DFT results

Task: estimate the AM05 result for strontium hexafluorozirconate in Fm-3m, No. 225 (remark: doubtful).
Answer: harmonic average of the effective mass of holes over crystal directions 6.103 m_e